Simulation summary

Q: What does DFT-r2SCAN give for Co₆Fe₅Si [Immm]?
A: The mean Bader effective charge QB of Fe is 0.32 e, the mean Bader effective charge QB of Co is -0.26 e and the mean Bader effective charge QB of Si is -0.02 e.

Q: What does DFT-r2SCAN give for Pa₂AsON [P3m1]?
A: The PDOS(EF) of protactinium 6d orbitals per eV per atom of Pa is 0.092, the PDOS(EF) of protactinium 5f orbitals per eV per atom of Pa is 0.45, the PDOS(EF) of arsenic 4s orbitals per eV per atom of As is 0.00, the PDOS(EF) of arsenic 4p orbitals per eV per atom of As is 0.012, the PDOS(EF) of oxygen 2p orbitals per eV per atom of O is 0.008 and the PDOS(EF) of nitrogen 2p orbitals per eV per atom of N is 0.015.

Task: estimate the r2SCAN+U result for Li₂MnVP₂O₈F₂ [P1̄].
Answer: me* at 7° from [111̄] 18 m_0 and me* at 29° from [11̄0] 28 m_0

Task: estimate the r2SCAN+rVV10 result for OsBrCl6 [C2/c].
Answer: average osmium spin moment with its induced spin polarisation included 3 μ_B